DFT results

[r2SCAN + T-matrix] 3C-SiC, interstitial F atom (F_i), in the q = +1 charge state (remark: not checked against measurements; the defect's scattering is probably a little low; a weak resonance can come from the cell's size; rough, as an atom is too loosely held to be harmonic): phonon frequency at the scattering resonance = 2.5 THz